Computed values

According to r2SCAN+rVV10, spinel ZnSc2Se4 has a ρ of 4.76 g/cc, an E_hull (compound itself excluded from the hull) of 14 meV atom⁻¹ and a cohesive energy of the solid of 4.62 eV per atom.
According to DFT (r2SCAN), TlCu3Te2 (C2/m) has a ρ of 7.82 g/cc, an E_hull (compound itself excluded from the hull) of 28 meV atom⁻¹ and a cohesive energy of the solid of 3.19 eV per atom.
According to r2SCAN+rVV10, rhombohedral NiMnO2 (R-3m) has a ρ of 6.24 g/cc, an E_hull (compound itself excluded from the hull) of 65 meV atom⁻¹ and a cohesive energy of the solid of 5.10 eV per atom.
At the r2SCAN+U+rVV10 level, MnCl2 (P42/mnm) shows a ρ of 3.11 g/cc. Experimentally, MnCl2 (scacchite, R-3m) has a density of 3 g/cm³ (X-ray cell).
According to DFT (PBE), tetragonal ZnSO2 (I-42d) has a ρ of 3.45 g/cc, an E_hull (compound itself excluded from the hull) of 51 meV atom⁻¹ and a cohesive energy of the solid of 3.82 eV per atom.
At the DFT (r2SCAN) level, orthorhombic Mg2MnH7 (Cmcm) shows a ρ of 2.55 g/cc, an E_hull (compound itself excluded from the hull) of -3 meV atom⁻¹ and a cohesive energy of the solid of 2.51 eV per atom.
At the DFT (r2SCAN) level, orthorhombic SrGe2 (Cmmm) shows a ρ of 5.03 g/cc, an E_hull (compound itself excluded from the hull) of 52 meV atom⁻¹, a cohesive energy of the solid of 3.70 eV per atom and a DOS at the Fermi level of 0.31 per eV per atom.
At the r2SCAN+U level, rhombohedral ZnNiO2 (R-3m) shows a ρ of 6.86 g/cc and an E_hull (compound itself excluded from the hull) of 61 meV atom⁻¹.
According to r2SCAN+rVV10, monoclinic KCu3Te2 (C2/m) has a ρ of 5.86 g/cc, an E_hull (compound itself excluded from the hull) of 25 meV atom⁻¹ and a cohesive energy of the solid of 3.44 eV per atom.
According to DFT (r2SCAN), orthorhombic AgIn3Te5 (C222) has a ρ of 5.66 g/cc, an E_hull (compound itself excluded from the hull) of 5 meV atom⁻¹ and a cohesive energy of the solid of 2.80 eV per atom.
At the r2SCAN+rVV10 level, orthorhombic TlI shows a ρ of 7.20 g/cc, an E_hull (compound itself excluded from the hull) of -326 meV atom⁻¹ and a cohesive energy of the solid of 2.63 eV per atom. In the lab, TlI (Cmcm) shows a density of 7098 kg/m³ (288 K) and a cohesive energy of 2.1 eV per atom.
At the r2SCAN+rVV10 level, triclinic ScSi2O4(OH)3 (P1) shows a ρ of 2.30 g/cc and a cohesive energy of the solid of 5.59 eV per atom.